HSE06@PBE gives a (100)-oriented theta-Al2O3 surface (17.2 Å film) a CBM depth below vacuum of 1.92 eV. Experiment gives Al2O3 (phase not stated) an electron affinity of 1.92 eV.

DFT (r2SCAN) gives a (010)-oriented monoclinic CuHg2InSe4 surface (Cm, No. 8) (6.3 Å film) a CBM depth below vacuum of 4.25 eV.

DFT-PBEsol gives a (11-20)-oriented rhombohedral Sc2Te3 surface (R-3, No. 148) (7.0 Å film) a CBM depth below vacuum of 4.64 eV.

HSE06+D3 gives a sheet of Sn5S6Se4 (C2/m) (1 layer) a CBM depth below vacuum of 4.92 eV.

PBEsol+D3(BJ) predicts that a thin (110)-oriented layer of KNa2P (about 8 Å thick (on the ordered crystal's own axes), with Li for the outermost Na) has a CBM depth below vacuum of 2.93 eV.

r2SCAN+rVV10 predicts that a (100)-oriented orthorhombic YTaO4 surface (Pmn21, No. 31) (8.9 Å film) has a CBM depth below vacuum of 2.01 eV.

HISS predicts that a nanosheet of tetragonal ThOPo (P4/nmm, No. 129) (1 layer) has a CBM depth below vacuum of 4.07 eV.

TASK gives the (100) surface of InAl4Sb5 (I-4) (19.7 Å film) a CBM depth below vacuum of 4.05 eV.

DFT (r2SCAN) gives a (11-20)-oriented trigonal GaAl3N3As surface (P3m1, No. 156) (6.5 Å film) a CBM depth below vacuum of 3.61 eV.

hybrid DFT (HSE06) gives the (10-10) surface of Be3ZnCd2Se3Te3 (P31m) (6.1 Å film) a CBM depth below vacuum of 3.22 eV.

HISS gives a (110)-oriented cubic RbK2P surface (Fm-3m, No. 225) (16.8 Å film) a CBM depth below vacuum of 1.68 eV.

DFT-PBEsol gives a (001)-oriented orthorhombic ScBiO3 surface (Pnma, No. 62) (11.1 Å film) a CBM depth below vacuum of 2.88 eV.

DFT-PBEsol gives a neutral chlorine monovacancy (VCl) in a sheet of CaO4Cl2 (28-atom cell) (remark: doubtful) a CBM depth below vacuum of 3.59 eV.

DFT (r2SCAN) gives a nanosheet of CdCl2-type CoCl2 (R-3m, No. 166) (3 layers) a CBM depth below vacuum of 5.32 eV.

hybrid DFT (HSE06) predicts that the (001) surface of rock-salt KBr (Fm-3m) (9.8 Å film) has a CBM depth below vacuum of 1.30 eV. In experiments on KBr (Fm-3m), the electron affinity is 0.8 eV.

DFT-PBEsol predicts that the (100) surface of CsAlH2 (Cmcm) (11.9 Å film) has a CBM depth below vacuum of 1.79 eV.